Computed values

Compound	System	Method	Remark	Surface energy σ (mean of both faces) [J m-2]	E − E(bulk monoclinic P21/c) [meV per cation]	Absolute value of the vacuum-level discontinuity across the film [eV]
free-standing ZrO2 slab (parent phase: tetragonal P42/nmc, orientation: (112), cation layers: 16)	clean slab, indexed to a 3.6 × 3.6 × 5.2 Å bulk cell	r²SCAN on r²SCAN+rVV10 geometries	not checked against measurements; it may have no barrier to the lower form; only metastable	1.65	318.3	0.01